MS2 run on intermetallic Ca2PdAu [No. 225], biaxial ε∥ = +0.5%, (110) plane finished: density of states within about 0.2 eV of the Fermi level = 0.445 states/eV per atom, mean Fermi velocity = 7.176 10⁵ m/s, energy relative to the unstrained cell = 0.338 meV/atom, mean in-plane stress, positive in tension = 0.450 GPa
LDA+SOC run on HfMoSi2C4 [No. 156], +2% equibiaxial strain in (0001), other strain components zero (remark: doubtful: the average over energy may be far from the value at the Fermi level itself, and can even change the other way) finished: density of states within about 0.2 eV of the Fermi level = 0.342 states/eV per atom
HSE06 run on intermetallic Sr2PdZn [No. 160] finished: density of states within about 0.2 eV of the Fermi level = 0.510 states/eV per atom
r2SCAN run on intermetallic AuCu [No. 221] finished: density of states within about 0.2 eV of the Fermi level = 0.291 states/eV per atom
HSE06 run on Ru2AlP (ruthenium aluminum phosphide) [No. 123] finished: density of states within about 0.2 eV of the Fermi level = 0.118 states/eV per atom
r2SCAN+SOC run on intermetallic V2MoAu [No. 123], at the lattice parameters of Ti2MoAu finished: density of states within about 0.2 eV of the Fermi level = 1.163 states/eV per atom, mean Fermi velocity = 2.395 10⁵ m/s
r2SCAN run on intermetallic Ti3Ga [No. 221] finished: density of states within about 0.2 eV of the Fermi level = 0.944 states/eV per atom, Drude plasma energy (mean over directions) = 3.474 eV, resistivity times mean free path, ρλ (mean over directions) = 12.17 10⁻¹⁶ Ω m²
PBEsol run on intermetallic LaPtAu2 [No. 139] finished: density of states within about 0.2 eV of the Fermi level = 0.414 states/eV per atom, mean Fermi velocity = 5.068 10⁵ m/s, elastic constant C11 = 137.9 GPa, elastic constant C12 = 124.3 GPa, elastic constant C13 = 110.7 GPa, elastic constant C33 = 156.1 GPa
LDA (VWN) run on RhGe2 (rhodium germanide) [No. 225], at the lattice parameters of RhSn2 finished: density of states within about 0.2 eV of the Fermi level = 0.536 states/eV per atom, mean Fermi velocity = 6.291 10⁵ m/s
r2SCAN run on WV2S5Te [Cm], on the lattice of WMo2S5Te finished: density of states within about 0.2 eV of the Fermi level = 0.326 states/eV per atom, spin polarisation near the Fermi level = -31.26 %, largest spin moment on one atom = 0.878 μB
LDA run on intermetallic NiAuIn2 [No. 164] finished: density of states within about 0.2 eV of the Fermi level = 0.425 states/eV per atom, mean Fermi velocity = 8.471 10⁵ m/s
MS2 run on intermetallic YNiCuZn [No. 160] finished: density of states within about 0.2 eV of the Fermi level = 0.565 states/eV per atom, mean Fermi velocity = 5.238 10⁵ m/s
PBEsol run on B19 MoRh, uniaxial [010] strain of -1.2% finished: density of states within about 0.2 eV of the Fermi level = 0.768 states/eV per atom, mean Fermi velocity = 5.232 10⁵ m/s, energy relative to the unstrained cell = 3.430 meV/atom, uniaxial stress, positive in tension = -6.390 GPa
BEEF-vdW run on In5NAs3Sb [R3m], at 0.5 GPa finished: density of states within about 0.2 eV of the Fermi level = 0.104 states/eV per atom
WC run on HfScZn2 [Fm-3m] finished: density of states within about 0.2 eV of the Fermi level = 0.895 states/eV per atom, mean Fermi velocity = 2.550 10⁵ m/s
PBEsol run on WO2 (tungsten oxide) [No. 225], +1% equibiaxial strain in (001), other strain components zero finished: density of states within about 0.2 eV of the Fermi level = 1.448 states/eV per atom, mean Fermi velocity = 2.033 10⁵ m/s, Drude plasma energy (mean over directions) = 4.543 eV, Drude plasma energy (in the basal plane) = 4.496 eV, Drude plasma energy (along c) = 4.634 eV, resistivity times mean free path, ρλ (mean over directions) = 5.695 10⁻¹⁶ Ω m²
HSE06 run on MnAlTe [F-43m] (remark: not the ground state) finished: density of states within about 0.2 eV of the Fermi level = 0.657 states/eV per atom, spin polarisation near the Fermi level = -23.69 %, largest spin moment on one atom = 4.598 μB
PBEsol run on Sn4SiGe5 [No. 44], biaxial ε∥ = -2%, (010) plane finished: density of states within about 0.2 eV of the Fermi level = 0.097 states/eV per atom, energy relative to the unstrained cell = 6.830 meV/atom, mean in-plane stress, positive in tension = -2.041 GPa
WC run on WTiCN [No. 160], under 7.5 GPa pressure finished: density of states within about 0.2 eV of the Fermi level = 0.332 states/eV per atom, mean Fermi velocity = 6.307 10⁵ m/s
rev-vdW-DF2 run on Hf2ZrSe4Te2 [No. 156] finished: density of states within about 0.2 eV of the Fermi level = 0.232 states/eV per atom
HISS run on TaW2Mo2C5 [P3m1] finished: density of states within about 0.2 eV of the Fermi level = 0.203 states/eV per atom
HSE06 run on HfTaNb2C2 (hafnium tantalum niobium carbide) [No. 156], at the lattice parameters of TiTaNb2C2 finished: density of states within about 0.2 eV of the Fermi level = 0.443 states/eV per atom
LDA run on CuPt [P4/mmm] finished: density of states within about 0.2 eV of the Fermi level = 1.025 states/eV per atom, mean Fermi velocity = 3.849 10⁵ m/s
SCAN run on L12 Pt3Ga finished: density of states within about 0.2 eV of the Fermi level = 0.471 states/eV per atom, mean Fermi velocity = 4.085 10⁵ m/s
r2SCAN+rVV10 run on intermetallic MgPd2Ga [No. 123] finished: density of states within about 0.2 eV of the Fermi level = 0.377 states/eV per atom
PBEsol run on TiP4 [C2/m] finished: density of states within about 0.2 eV of the Fermi level = 0.450 states/eV per atom, shear modulus (Hill average) = 71.14 GPa, Young's modulus (Hill average) = 176.4 GPa, Drude plasma energy (mean over directions) = 3.784 eV, resistivity times mean free path, ρλ (mean over directions) = 16.85 10⁻¹⁶ Ω m², Poisson's ratio (Hill average) = 0.239
r2SCAN run on MgZrZn [P4/nmm], +1.2% biaxial strain in the (001) plane finished: density of states within about 0.2 eV of the Fermi level = 0.568 states/eV per atom, energy relative to the unstrained cell = 2.017 meV/atom, mean in-plane stress, positive in tension = 1.181 GPa
PBEsol run on Al2AuZn3 [R-3m] finished: density of states within about 0.2 eV of the Fermi level = 0.339 states/eV per atom, Drude plasma energy (mean over directions) = 8.890 eV, Drude plasma energy (in the basal plane) = 8.650 eV, Drude plasma energy (along c) = 9.352 eV, resistivity times mean free path, ρλ (mean over directions) = 7.681 10⁻¹⁶ Ω m², resistivity times mean free path, ρλ (in the basal plane) = 8.270 10⁻¹⁶ Ω m²
PBEsol+SOC run on intermetallic Mg3Au2Ag [No. 123] finished: density of states within about 0.2 eV of the Fermi level = 0.291 states/eV per atom
PBEsol run on In5NAs4 [Imm2] finished: density of states within about 0.2 eV of the Fermi level = 0.037 states/eV per atom, shear modulus (Hill average) = 27.94 GPa, Young's modulus (Hill average) = 73.04 GPa, Poisson's ratio (Hill average) = 0.307, Vickers hardness (empirical estimate) = 4.220 GPa, longitudinal speed of sound in a polycrystal = 4.131 km/s
r2SCAN run on Mo2SiGe [No. 65] finished: density of states within about 0.2 eV of the Fermi level = 0.772 states/eV per atom, mean Fermi velocity = 5.620 10⁵ m/s
PBEsol run on intermetallic TaPd2 [No. 71] finished: density of states within about 0.2 eV of the Fermi level = 0.585 states/eV per atom, mean Fermi velocity = 5.261 10⁵ m/s, Drude plasma energy (mean over directions) = 5.598 eV, resistivity times mean free path, ρλ (mean over directions) = 9.161 10⁻¹⁶ Ω m²